Simulation summary

## orthorhombic rhodium monosilicide [Pnma], V_Rh–H complex
r2SCAN+rVV10 on rescaled r2SCAN geometries results
remark: not checked against measurements
log10 of the vacancy concentration per host atom required to trap 50% of the H at 100 °C: -6.8
log10 of the vacancy concentration per host atom required to trap 50% of the H at 400 °C: -3.8
log10 of the vacancy concentration per host atom required to trap 50% of the H at 800 °C: -2.3